First-principles data

La2YSbO7 (space group Imma) by r²SCAN -> Sb–O nearest-neighbor distance 1.98 Å, Y–O nearest-neighbor distance 2.24 Å, La–O nearest-neighbor distance 2.32 Å
La5As4N (space group I4) by r2SCAN+rVV10 shifted to the HSE06 gap -> computed blueshift of the absorption onset from the bandgap 0.32 eV, direct-transition absorption onset at α = 10 × 10⁴ cm⁻¹ 1.10 eV, absorption coefficient at 589 nm from direct transitions 32 per μm, limiting efficiency of a 0.5-micrometre-thick solar cell based on the direct absorption spectrum 2.3 %